Simulation summary

Formula; Space group; System; Functional; Remark; Formation energy E_f [eV]
CrNi₁₄Ga; P4/mmm; neutral Ni vacancy (VNi) (site 2 of 5), 32-atom cell, from the pure elements; GAM; doubtful: it includes the strain energy of another functional's geometry; 1.8
HfPd2P2; P-3m1; neutral Hf-on-P antisite, 30-atom cell, from the pure elements; DFT-LDA; doubtful: it includes the strain energy of another functional's geometry; 1.9
Na; Im-3m; neutral C interstitial, 32-atom cell, from the pure elements; DFT (r2SCAN); -; 3.6
BaMgAsH; P4/nmm; neutral H vacancy (VH), 32-atom cell, from the pure elements; DFT (PBEsol); -; 1.1
Cd₂Zn₄S₃Te₃; P3m1; neutral S vacancy (VS) (next to 4 Zn), 48-atom cell, from the pure elements; DFT-LDA; doubtful: it includes the strain energy of another functional's geometry; 3.5
Zr3Pd2In; P4/mmm; neutral Pd-on-In antisite, 24-atom cell, from the pure elements; DFT (PBEsol); -; 0.0
LaPt₂AlSi; P4/nmm; neutral Pt vacancy (VPt) (4-fold site), 40-atom cell, from the pure elements; DFT (r2SCAN); -; 1.8
CaZnGe; P-6m2; neutral Zn vacancy (site 1 of 2), 36-atom cell, from the pure elements; DFT (r2SCAN); -; 1.3